Computed values

[r2SCANh] Ge7Se6Te (C2/m): theoretical minimum direct band gap = 0.351 eV
[SCAN] Cs2CuBrCl6 (I4/mmm): theoretical minimum direct band gap = 0.905 eV
[DFT-HSE06] Al4Se4TeS (Pmm2): theoretical minimum direct band gap = 3.373 eV
[DFT-HSE06] barium nickelate (P63mc): theoretical minimum direct band gap = 3.213 eV